Calculated properties

YAcSe2 in #160 by DFT-r2SCAN → net spin moment 0.00 μB per atom
Na2LiAlF6 in P21/c by DFT-r2SCAN → net spin moment 0.00 μB per atom
Ca2Ga2I in #194 by r2SCAN+rVV10 → net spin moment 0.00 μB per atom
Na2CaTl in #99 by r2SCAN+rVV10 → net spin moment 0.00 μB per atom